Simulation summary

Compound	Symmetry	System	Method	Electron affinity χ [eV]
ordered In₀.₅Ga₀.₅S	#15	(0 0 1) surface, slab thickness = 11.9 Å	WC	3.92
BaMgBiF	#129	(1 0 0) surface, slab thickness = 13.9 Å	r2SCAN	2.13
LaOH	#166	(112̄0) surface, slab thickness = 10.0 Å	HSE06	1.01
Ca₃Ag₂F₈	#10	(0 0 1) surface, slab thickness = 9.6 Å	HSE06	2.94